Q: What does r2SCAN+U+rVV10 give for Mn2O2(SeO3) (P-1, no. 2)?
A: The magnetization M is 0.00 μB/atom.

Q: What does DFT (r2SCAN) give for Ti3CN (P3m1, no. 156) (remark: the magnetic order is undecided)?
A: The magnetization M is 0.00 μB/atom.